First-principles data

crystal; system; method; remark; result
bare β-Ga2O3(010); C atom (bonded to H, 2 C and Hf) of intact adsorbed HfCp(NMe2)3, coverage 0.73 per nm²; r²SCAN ΔSCF on r²SCAN+rVV10 geometries; "its lab check passed, but had no case like this; the surface is metastable, as it has a lower form; partly dissociated, with a bond stretched by over 18%; a bond of the surface opens"; C 1s BE (vs. E_vac of the adsorbate-free surface, one-point calibration to experiment) 289.37 eV
CCH₂CHCC on Ir(100); -; RPBE//rev-vdW-DF2; the same calculation in rev-vdW-DF2 missed its lab check; formation energy relative to CH₄(g) and H₂(g) 6.12 eV